Calculated properties

Task: estimate the r2SCAN+U result for orthorhombic Mn2Eu2BaO7 (No. 63).
Answer: size of the Mn NMR quadrupolar coupling C_Q 13.5 MHz and highest pure quadrupole resonance frequency of manganese 4.04 MHz

Task: estimate the DFT (r2SCAN) result for tetragonal Co2HfB2 (No. 139).
Answer: size of the Co NMR quadrupolar coupling C_Q 10.8 MHz, highest pure quadrupole resonance frequency of cobalt 2.32 MHz, principal EFG component V_zz at the B site 0.26 ×10²¹ V/m², η of the EFG at B 0.00, size of the B NMR quadrupolar coupling C_Q 0.255 MHz and highest pure quadrupole resonance frequency of boron 0.127 MHz